Q: What does PBE0-D3(BJ) give for the gas-phase reaction Ca(EtCp)2 → Ca(EtCp) + EtCp?
A: The shortest Ca-C distance to the leaving ligand in the reactant is 2.603 Å, the longest Ca-C distance to the leaving ligand in the reactant is 2.618 Å, the total Wiberg-Mayer bond order to the leaving ligand is 0.37, the Bader charge on the leaving ligand in the reactant is -0.75 e and the electronic dissociation energy to unrelaxed fragments is 407 kJ/mol.